Simulation summary

According to HSE06 on r²SCAN geometries, an O atom (bonded to 2 In and 2 Ga; 2.39 Å from the defect) at an O vacancy (charge 0; the missing O was bonded to 1 In, 1 Ga and 2 Zn; nearest metals Ga at 1.5 Å, Zn at 1.5 Å, Zn at 2.3 Å, In at 2.7 Å and Ga at 3.4 Å) in amorphous In-Ga-Zn oxide (In:Ga:Zn = 1:3:2) (remark: such values missed their lab check; a learned potential made the glass) has a ¹⁷O NMR quadrupolar coupling parameter C_Q of 2.04 MHz.